monoclinic HfO<sub>2</sub>, pair made of a Cu interstitial defect and a S-on-O substitution by DFT-HSE06 (remark: a level of S_O–Cu_i may be missing) → (4+/2+) level relative to the valence band maximum 1.51 eV, (4+/2+) level's depth below the conduction band minimum 4.18 eV, (2+/+) level relative to the valence band maximum 2.12 eV, (2+/+) level's depth below the conduction band minimum 3.57 eV, (+/-) level relative to the valence band maximum 4.76 eV, (+/-) level's depth below the conduction band minimum 0.93 eV
SeTeZn<sub>2</sub> (P3m1), (10-10) slab, ZnTe-terminated, with ZnSe beneath and, on the other side, ZnSe-terminated, with ZnTe beneath by r2SCAN+rVV10 → averaged surface energy E<sub>surf</sub> 0.39 J/m², isotropic part of the mean tensile surface stress 0.2 N/m
DyNi2B2 (C2/c), (310) surface, ending in NiB2 over Dy by DFT-r2SCAN → mean tensile surface stress (τ<sub>11</sub> + τ<sub>22</sub>)/2 2.2 N/m
bismuth scandium oxide (BiScO<sub>4</sub>) (Cmmm), N-on-O substitution, site 4j at 0 0.2 0.5, in equilibrium with the phases into which the crystal would decompose by r2SCAN with HSE06 band edges → defect formation energy at mid-gap 5.76 eV
Ag<sub>2</sub>BeSe<sub>4</sub>Si (I-4), antisite Si on the Be sublattice by r2SCAN with HSE06 band edges → no-phonon line energy for electron trapping by the defect in charge state +1 1.54 eV, d<sub>FC</sub> (electron capture, initial charge state +1) 1.22 eV
ruthenium iodide (RuI<sub>3</sub>) (R-3) by r2SCAN+rVV10 → exfoliation energy per unit area 16.0 meV/Å^2, E<sub>exfol</sub>/atom 82 meV/atom, monolayer DOS at E<sub>F</sub> 0.35 per eV per atom, single-layer work function Φ 5.36 eV
kappa-Al<sub>2</sub>O<sub>3</sub>, Li interstitial defect, in the growth that favours it most by r2SCAN with HSE06 band edges → defect formation energy at mid-gap 0.54 eV
magnesium mercury zinc selenide (Mg<sub>2</sub>HgZnSe<sub>4</sub>) (I-42m), vacancy on the Hg sublattice by r2SCAN+rVV10 with HSE06 band edges → no-phonon line energy for electron trapping by the defect in charge state -1 0.82 eV, d<sub>FC</sub> (electron capture, initial charge state -1) 0.47 eV, average phonon energy for electron capture in charge state -1 25 meV, HR factor S, lower limit (e⁻ capture, charge state -1) 19.1, classical electron capture barrier ΔE<sub>b</sub> (initial charge -1) 0.06 eV
alpha-O<sub>7</sub>Sr<sub>2</sub>V<sub>2</sub> (P-1), (010) slab, O-terminated, with 2 O beneath, from the bulk band edges by DFT-r2SCAN → IP 7.76 eV
vacancy-ordered double perovskite Br<sub>6</sub>Rb<sub>2</sub>Ti, (331) slab, terminated by 2 Br (out of RbBr<sub>3</sub>), with RbBr (out of RbBr<sub>3</sub>) and Ti beneath, from the bulk band edges by DFT-HSE06 → IP 7.08 eV
tetragonal perovskite HfO<sub>3</sub>Sr, (001) slab, HfO<sub>2</sub>-terminated, with SrO beneath, from the bulk band edges by DFT-HSE06 → IP 6.28 eV
barium samarium sulfide (BaSm<sub>2</sub>S<sub>4</sub>) (Pnma), (001) slab, S-terminated, with S and Ba beneath, from the bulk band edges by DFT-HSE06 (remark: 4f levels left out) → IP 6.37 eV
U-Ni-Sn compound UNi<sub>4</sub>Sn (F-43m), (110) slab, terminated by 2 Ni, with UNi<sub>2</sub>Sn beneath by DFT-r2SCAN → WF 4.43 eV
W-Ga compound W<sub>2</sub>Ga<sub>5</sub> (P4/mbm), (100) slab, terminated by half a layer of Ga, with W beneath by DFT-r2SCAN → WF 4.85 eV
GeO<sub>4</sub>Sr<sub>2</sub> (Fddd), Cl-on-O substitution, in the growth that favours it most by r2SCAN with HSE06 band edges → defect formation energy at mid-gap 1.69 eV
CN<sub>4</sub>Si<sub>2</sub> (Aea2), B-on-C substitution, in equilibrium with the phases into which the crystal would decompose by r2SCAN with HSE06 band edges (remark: further charges may be stable) → charge-state 0 formation energy (E<sub>F</sub> at the VB maximum) 2.48 eV, charge-state -1 formation energy (E<sub>F</sub> at the VB maximum) 4.77 eV